Simulation summary

Within HISS, an As DB with one Al, one Ga and one In back bond near the Al2O3/As-terminated In0.5Ga0.5As(001) interface (1.1 Å into the In0.5Ga0.5As from interface 1, the upper As-terminated (001) face of In0.5Ga0.5As against Al2O3, total charge 0, reaction: As-H + H2O → As-OH + H2) (remark: one path at one site in one model; an end point may not be fully relaxed; may include a change elsewhere in the stack; more than one step, with one saddle converged; not checked against measurements) is found to have a TS energy vs. isolated neutral passivated site + H2O(g) of 2.02 eV.
Within HSE06, a Si dangling bond back-bonded to three O atoms near the interface of SiO2 on Si0.75Ge0.25(110) strained to Si (4.3 Å into the amorphous SiO2 from interface 2, total charge 0, reaction: Si-Cl + H2O → Si-OH + HCl) (remark: one path at one site in one model; an end point may not be fully relaxed; not checked against measurements) is found to have a TS energy vs. isolated neutral passivated site + H2O(g) of 1.08 eV and a relative energy of the final state (zero = neutral passivated site alone + H2O gas) of 0.59 eV.